Calculated properties

compound, space group, system, method, remark, result
uncovered (0001) face of ruthenium, -, "band of the antisymmetric C-H stretch of CH3 bonded to C (3 modes per cell) at the reacting site after the step AlMe2(OiPr) → AlMe(OiPr)* + Me*, in-plane cell area of 1.0 nm²", r2SCAN+rVV10, such values missed their lab check in r2SCAN+rVV10; the product may have lower forms, harmonic freq. (intensity-weighted avg.) 3105 1/cm; anharmonic frequency (Morse estimate) 2977 1/cm; ω_harm (D in place of H) 2300 1/cm
the second intermediate in the aqueous cleavage of the Si-Si bond of SiH3-SiH3 (a cluster model of silicon) by HF2⁻, -, "2 further explicit waters, etchant at 1 mol/L, associative path; at this point: with the bond broken and a new group on the center", B3LYP-D4/C-PCM, -, "d(Si–Si) for the bond to the leaving group 4.128 Å; new Si–F bond length 1.649 Å; ∠(new bond, bond to LG) 81 °"
monoclinic HfO2, P21/c, "N on O's site next to Ta on Hf's site, charge 0, on the O site with 4 Hf at 2.14 to 2.25 Å, atom: N with 1 Ta at 1.97 Å, 3 Hf at 2.17 to 2.25 Å and 1 O at 2.56 Å, part of the defect", PBEsol ΔSCF on r2SCAN geometries, such values missed their lab check, N 1s XPS chemical shift vs. N on the O site (q = -1) 0.61 eV
dissociation of adsorbed CH3CCHC into adsorbed CH2CCHC and H on the Al/Ru-terminated RuAl(110) surface, -, -, RPBE//rev-vdW-DF2, -, transition-state energy relative to the adsorbed reactant 0.41 eV